- Ti₅Al₂C₃ MAX phase, (01-15) surface plane: r2SCAN meta-GGA specific surface energy 2.24 J m⁻²
- monoclinic Sb₂AsSe₂ [C2/m]: r²SCAN+rVV10 bulk modulus K 32 GPa
- gamma-eucryptite (LiAlSiO₄): diffusion Monte Carlo on cohesion (with LDA's fixed nodes, against r²SCAN) DMC correction to the cohesive energy 0.02 eV/atom
- Ruddlesden-Popper Sr₃Fe₂O₇, double counting: following, bands: pbesol, kelvin: 600: PBEsol+DMFT at 600 K, paramagnetic energy gap from paramagnetic DMFT 0.0 eV, maximum persistent local moment μ_loc (one Cartesian component, paramagnetic DMFT) 3.75 μB, maximum instantaneous local moment along a single axis (DMFT) 3.911 μB
- orthorhombic Fe₅Al₆ [Immm]: r2SCAN meta-GGA bulk modulus K 129 GPa
- cubic Mn₃V₂Si₃O₁₂ [Ia-3d]: r²SCAN+U density 4.34 g/cm³, formation energy with respect to competing phases 14 meV atom⁻¹
- tetragonal BIT: r2SCAN meta-GGA formation energy -2.23 eV/atom
- orthorhombic CdZnMnTe₃ [Imm2], (010) surface plane: r²SCAN+rVV10 specific surface energy 0.44 J m⁻²